DFT (PBEsol) run on orthorhombic MgHf2O5(001) surface (Cmcm), 10.4 Å film finished: theoretical smallest direct gap = 3.832 eV
PET-OMat-S (machine-learned potential) run on Hf2ZrS3Se3, neutral Zr-on-Hf antisite (next to 5 S and 1 Se) in a sheet, 27-atom cell, from the pure elements finished: formation energy = 0.1 eV
DFT (PBEsol) run on orthorhombic In5AlAs6 (Pmm2) finished: transverse speed of sound in a polycrystal = 2.277 km/s, elastic Debye temperature = 251.3 K
DFT (PBE) run on orthorhombic GaAs (Cmc21), H_i[0], under +1% of biaxial strain in the (10-10) plane, 32-atom cell, As-rich (remark: doubtful: it includes the strain energy of another functional's geometry) finished: formation energy = 1.9 eV
DFT (PBE) run on Cs6ZnSnS6 (Cm), P substituting for S (site 2 of 4), 1 in 12 finished: net spin moment of the cell = 1 μB, largest spin moment on one atom = 0.796 μB
DFT (PBEsol) run on TiGeSb, (100) film, about 7 Å thick finished: lattice constant a = 3.673 Å, lattice constant b = 8.139 Å, mean distance to the nearest neighbour = 2.677 Å, height between the outermost atoms = 5.594 Å
DFT (PBE) run on trigonal ordered AlP0.5As0.5(11-20) surface (P3m1), 4.0 Å film finished: mean distance to the nearest neighbour = 2.343 Å, distance between the film's outermost nuclei = 2.559 Å, shortest distance between two atoms = 2.312 Å
DFT (r2SCAN) run on orthorhombic VTi3Si4 (Pmmm), neutral antisite vanadium on the silicon sublattice (site 1 of 2), 32-atom cell finished: density of states within about 0.4 eV of the Fermi level = 0.624 states/eV per atom